tetragonal Au2CdGeTe4 in I-4 was studied in PBEsol, where its ΔE_f equals -0.1 eV per atom.
Within r²SCAN, Ti3Al5 in Fmm2 is found to have a ΔE_f of -0.2 eV per atom.
orthorhombic CaIn2O4 (calcium indate) in Cmcm was studied in SevenNet-l3i5+D3(BJ) (machine-learned potential), where its ΔE_f equals -2.1 eV per atom.
orthorhombic ZrTa3Ga2 in Fmm2 was studied in r²SCAN, where its ΔE_f equals -0.4 eV per atom.
monoclinic Lu4S4TeSe in C2/m was studied in LDA (remark: doubtful: it includes the strain energy of another functional's geometry), where its ΔE_f equals -1.9 eV per atom.
Within HSE06, tetragonal Cd2AsAt in I-42d is found to have a ΔE_f of -0.5 eV per atom.
Within HSE06, monoclinic AgHgAlTe3 in Cm is found to have a ΔE_f of -0.4 eV per atom.
tetragonal CsLiCl2 in P4/nmm was studied in WC (remark: doubtful: it includes the strain energy of another functional's geometry), where its ΔE_f equals -2.0 eV per atom.
monoclinic HPbSeBr in C2/m was studied in r2SCAN+rVV10, where its ΔE_f equals -0.6 eV per atom.
Within PET-OMAD-S (machine-learned potential), trigonal RbCdAlBr6 in P312 is found to have a ΔE_f of -1.3 eV per atom.
Within vdW-DF-C09, monoclinic LuScAu2O6 in P2/m (remark: doubtful: it includes the strain energy of another functional's geometry) is found to have a ΔE_f of -1.9 eV per atom.
monoclinic Mo2S3Se in Pm was studied in rVV10, where its ΔE_f equals -0.9 eV per atom.